{"compound": "Nb5Ge", "space_group": "Cmmm", "method": "DFT-LDA", "formation energy [eV per atom]": -0.18}
{"compound": "ordered Mg₀.₂₅Cd₀.₇₅Te", "space_group": "No. 215", "method": "HSEsol", "formation energy [eV per atom]": -0.66}
{"compound": "KNdO2", "space_group": "R-3m", "method": "HSE06 hybrid DFT", "formation energy [eV per atom]": -2.66}
{"compound": "half-Heusler YNiSb", "method": "r2SCAN meta-GGA", "formation energy [eV per atom]": -0.99}
{"compound": "MgCu3", "space_group": "Pmmn", "method": "r2SCAN meta-GGA", "formation energy [eV per atom]": -0.04}
{"compound": "Cu₃SI", "space_group": "No. 4", "method": "r²SCAN+rVV10", "formation energy [eV per atom]": -0.17}
{"compound": "Ca₂MnF₆", "space_group": "No. 136", "method": "r²SCAN+U+rVV10", "formation energy [eV per atom]": -3.76}
{"compound": "UNiOs₂", "space_group": "No. 123", "method": "r2SCAN meta-GGA", "formation energy [eV per atom]": -0.19}
{"compound": "Lu₃Hg₅Tl", "space_group": "No. 193", "method": "r2SCAN meta-GGA", "formation energy [eV per atom]": -0.35}
{"compound": "Ba24Bi15SbO64", "space_group": "R3m", "method": "r2SCAN meta-GGA", "formation energy [eV per atom]": -1.94}
{"compound": "Zr₄AlC₂", "space_group": "No. 63", "method": "r2SCAN meta-GGA", "formation energy [eV per atom]": -0.73}
{"compound": "InMo₃Te₃", "space_group": "No. 176", "method": "r2SCAN meta-GGA", "formation energy [eV per atom]": -0.30}
{"compound": "CsSbTe₂", "space_group": "No. 166", "method": "r²SCAN+rVV10", "formation energy [eV per atom]": -0.62}
{"compound": "ZnV₂O₄", "space_group": "No. 88", "method": "r²SCAN+U", "formation energy [eV per atom]": -2.34}
{"compound": "LaSbS₃", "space_group": "No. 19", "method": "r2SCAN meta-GGA", "formation energy [eV per atom]": -1.39}
{"compound": "CoAsS (cobalt sulfarsenide)", "space_group": "No. 31", "method": "r2SCAN meta-GGA", "formation energy [eV per atom]": -0.48}